alpha-quartz SiO2 [#154], strontium incorporated on the silicon sublattice
functional: r2SCAN
remark: this charge state isn't settled
distance from the Sr atom to its nearest neighbour, O (charge 0): 2.27 Å
displacement of the Sr atom from the lattice site (charge 0): 1.56 Å
distance from the Sr atom to its nearest neighbour, O (charge -1): 2.20 Å
displacement of the Sr atom from the lattice site (charge -1): 1.32 Å
distance from the Sr atom to its nearest neighbour, O (charge -2): 2.25 Å
displacement of the Sr atom from the lattice site (charge -2): 0.33 Å

rhombohedral BaTiO3, strontium incorporated on the titanium sublattice
functional: HSE06
distance from the Sr atom to its nearest neighbour, O (charge -1): 2.29 Å
displacement of the Sr atom from the lattice site (charge -1): 0.10 Å
distance from the Sr atom to its nearest neighbour, O (charge -2): 2.28 Å
displacement of the Sr atom from the lattice site (charge -2): 0.13 Å